First-principles data

[DFT-HSE06] Pb2CdS2Se [P1], (010) surface, 4.2 Å film: mean nearest-neighbour distance = 2.655 Å, film thickness t from the outermost nuclear positions = 3.715 Å, minimum distance between any two atoms = 2.538 Å
[SOGGA] tetragonal Ni4IrLa2Sb3 [P-4m2], substitutional tin on the antimony site (4-fold site), dopant: Sn, 16.7%: density of states within about 0.4 eV of the Fermi energy = 0.884 states/eV per atom